Calculated properties

Q: What does r2SCAN give for scheelite-type lutetium orthovanadate (space group #88) (uniaxial strain ε = +2% along [110])?
A: The median optical excitation energy is 6.814 eV, the E(ε) − E(0) is 2.321 meV per atom and the applied uniaxial stress (σ > 0 for tension) is 3.483 GPa.

Task: estimate the PBEsol result for thallium tungsten oxide (Tl6WO12) (space group #148) (+4.5% shear, axes [11-20] and [0001]).
Answer: median optical excitation energy 3.819 eV, E(ε) − E(0) 3.969 meV per atom and τ 2.077 GPa

Q: What does PBEsol give for α-magnesium sesquicarbide?
A: The median optical excitation energy is 4.621 eV.

Task: estimate the r2SCAN result for Pb4SnS3Se2 (space group I4/mmm).
Answer: median optical excitation energy 2.880 eV

Task: estimate the TASK result for BeHg3SeTe3 (space group #38) (under 1 GPa).
Answer: median optical excitation energy 3.759 eV

Task: estimate the MGGAC result for LiO2I (space group #15).
Answer: median optical excitation energy 4.872 eV

Q: What does SCAN give for chalcopyrite magnesium silicon arsenide (+1.5% shear, axes [100] and [001])?
A: The median optical excitation energy is 4.531 eV, the E(ε) − E(0) is 0.785 meV per atom and the τ is 0.720 GPa.

Task: estimate the r2SCAN result for rubidium silver zirconium selenide (Rb2Ag2ZrSe4) (space group #21) (under 1 GPa).
Answer: median optical excitation energy 5.382 eV

Task: estimate the r²SCAN+D3(BJ) result for sodium thallium chloride (Na2TlCl5) (space group #107).
Answer: median optical excitation energy 9.152 eV

Q: What does r2SCAN give for BeCd2HgS4 (space group I-42m)?
A: The median optical excitation energy is 6.013 eV.

Q: What does PBEsol give for orthorhombic CaZrO3 (space group Pnma)?
A: The median optical excitation energy is 7.917 eV.

Task: estimate the HSE06 result for RbNiO6I (space group #149) (under 6 GPa) (remark: doubtful: two programs disagree under PBEsol).
Answer: median optical excitation energy 6.967 eV